r²SCAN+D3(BJ) predicts that Ag2Sb2Se5S (space group Cm) (remark: doubtful: it includes the strain energy of another functional's geometry) has an energy of formation of -0.14 eV per atom. SCAN+rVV10 gives a two-dimensional crystal of Hf3SnSe8 (space group P2/m) (1-layer-thick film) an energy of formation of -1.09 eV per atom. PBEsol predicts that Y6GaTe5 (space group C2/m) has an energy of formation of -1.32 eV per atom. r2SCAN predicts that YScAsTe (space group R3m) has an energy of formation of -1.62 eV per atom.